Simulation summary

| formula | case | method | remark | result |
|---|---|---|---|---|
| initially bare monoclinic ZrO2(-111), after adsorbing 0.8 HCl per nm² | 1.33 nm² cell | r2SCAN+rVV10 | - | initial-state mean Bader charge of the surface oxygen atoms that go on to bond 1 added H -1.22 e; final-state mean Bader charge of surface oxygen bonded to 1 added H -1.29 e; mean d(O–Zr) of intact back bonds, pre-modification, surface O receiving 1 added H 1.979 Å; avg. O-Zr back bond length, modified surface, intact bonds, surface O with 1 added H 2.179 Å |
| initially bare GaN(10-10), after adsorbing 6.1 HF per nm² | 0.99 nm² cell | r2SCAN+rVV10 | - | initial-state mean Bader charge of the surface gallium atoms that go on to bond 1 added F 1.55 e; final-state mean Bader charge of surface gallium bonded to 1 added F 1.80 e; mean d(Ga–N) of intact back bonds, pre-modification, surface Ga receiving 1 added F 1.867 Å; avg. Ga-N back bond length, modified surface, intact bonds, surface Ga with 1 added F 1.938 Å |
| (10-10)-oriented β-Si3N4 with HCl adsorbed on its bare surface to an areal density of 1.5 nm⁻² | 1.32 nm² surface cell | r2SCAN+rVV10 | a rebuilt layer, which a real surface needn't reach | initial-state mean Bader charge of the surface nitrogen atoms that go on to bond 1 added H -2.28 e; final-state mean Bader charge of surface nitrogen bonded to 1 added H -2.04 e; mean d(N–Si) of intact back bonds, pre-modification, surface N receiving 1 added H 1.614 Å; avg. N-Si back bond length, modified surface, intact bonds, surface N with 1 added H 1.690 Å |
| Si0.5Ge0.5(100)(2×1) with one H on each dimer atom and 4.9 HF per nm² adsorbed onto it | 1.23 nm² surface cell | r2SCAN+rVV10 | a rebuilt layer, which a real surface needn't reach; one random arrangement of the alloy | initial-state mean Bader charge of the surface germanium atoms that go on to bond 1 added H -0.09 e; final-state mean Bader charge of surface germanium bonded to 1 added H 0.26 e; mean length of the intact back bonds to Ge, Si before the modification (surface Ge bonded to 1 H of the added atoms) 2.426 Å; mean length of the intact back bonds to Ge, Si after the modification (surface Ge bonded to 1 H of the added atoms) 2.401 Å |
| clean Cu(100) surface after uptake of 15.8 H atoms/nm² | 1.01 nm² surface cell | r2SCAN+rVV10 | a rebuilt layer, which a real surface needn't reach | initial-state mean Bader charge of the surface copper atoms that go on to bond 3 added H -0.02 e; final-state mean Bader charge of surface copper bonded to 3 added H 0.29 e; mean Cu–Cu back-bond length before modification, for back bonds that stay intact, surface Cu bonded to 3 of the added H 2.501 Å; dbb(Cu–Cu), mean over intact back bonds, after modification, surface Cu bonded to 3 added H 2.589 Å |
| a rearranged form of amorphous Al2O3 with F, after adsorbing 0.9 HF per nm² | 1.11 nm² cell | r2SCAN+rVV10 | a rebuilt layer, which a real surface needn't reach; one patch of a glass that a learned potential made | initial-state mean Bader charge of the surface aluminum atoms that go on to bond 1 added F 2.59 e; final-state mean Bader charge of surface aluminum bonded to 1 added F 2.60 e; mean d(Al–O) of intact back bonds, pre-modification, surface Al receiving 1 added F 1.821 Å; avg. Al-O back bond length, modified surface, intact bonds, surface Al with 1 added F 1.808 Å |
| initially clean m-HfO2(001) with 11.4 HCl/nm² adsorbed (rearranged structure) | 1.05 nm² surface cell | r2SCAN+rVV10 | a rebuilt layer, which a real surface needn't reach | initial-state mean Bader charge of the surface oxygen atoms that go on to bond 1 added H -1.31 e; final-state mean Bader charge of surface oxygen bonded to 1 added H -1.31 e; mean d(O–Hf) of intact back bonds, pre-modification, surface O receiving 1 added H 2.055 Å; avg. O-Hf back bond length, modified surface, intact bonds, surface O with 1 added H 2.135 Å |
| clean Al(110) surface after uptake of 4.4 H atoms/nm² | 0.90 nm² surface cell | r2SCAN+rVV10 | a rebuilt layer, which a real surface needn't reach | initial-state mean Bader charge of the surface aluminum atoms that go on to bond 1 added H -0.07 e; final-state mean Bader charge of surface aluminum bonded to 1 added H 0.54 e; mean Al–Al back-bond length before modification, for back bonds that stay intact, surface Al bonded to 1 of the added H 2.789 Å; dbb(Al–Al), mean over intact back bonds, after modification, surface Al bonded to 1 added H 2.817 Å |
| previously adsorbate-free (110) face of rutile-structure TiO2 loaded with 3.5 HCl per square nanometer | 1.15 nm² surface cell | r2SCAN+rVV10 | a rebuilt layer, which a real surface needn't reach; sensitive to the slab's thickness | initial-state mean Bader charge of the surface oxygen atoms that go on to bond 1 added H -1.04 e; final-state mean Bader charge of surface oxygen bonded to 1 added H -1.22 e; mean d(O–Ti) of intact back bonds, pre-modification, surface O receiving 1 added H 1.817 Å; avg. O-Ti back bond length, modified surface, intact bonds, surface O with 1 added H 1.985 Å |
| AlN(10-10), with one NH2 on each top Al and one H on each top N, after adsorbing 4.3 HF per nm² | 0.93 nm² cell | r2SCAN+rVV10 | - | initial-state mean Bader charge of the surface aluminum atoms that go on to bond 1 added F 2.51 e; final-state mean Bader charge of surface aluminum bonded to 1 added F 2.53 e; mean d(Al–N) of intact back bonds, pre-modification, surface Al receiving 1 added F 1.898 Å; avg. Al-N back bond length, modified surface, intact bonds, surface Al with 1 added F 1.905 Å |
| clean Ir(100) surface after uptake of 13.6 H atoms/nm² | 1.18 nm² surface cell | r2SCAN+rVV10 | - | initial-state mean Bader charge of the surface iridium atoms that go on to bond 2 added H -0.06 e; final-state mean Bader charge of surface iridium bonded to 2 added H 0.12 e; mean Ir–Ir back-bond length before modification, for back bonds that stay intact, surface Ir bonded to 2 of the added H 2.673 Å; dbb(Ir–Ir), mean over intact back bonds, after modification, surface Ir bonded to 2 added H 2.687 Å |
| surface formed by adsorbing HBr on bare InP(110) at an areal density of 2.0 nm⁻² | 1.47 nm² surface cell | r2SCAN+rVV10 | - | initial-state mean Bader charge of the surface phosphorus atoms that go on to bond 1 added H -0.82 e; final-state mean Bader charge of surface phosphorus bonded to 1 added H -0.14 e; mean d(P–In) of intact back bonds, pre-modification, surface P receiving 1 added H 2.528 Å; avg. P-In back bond length, modified surface, intact bonds, surface P with 1 added H 2.562 Å |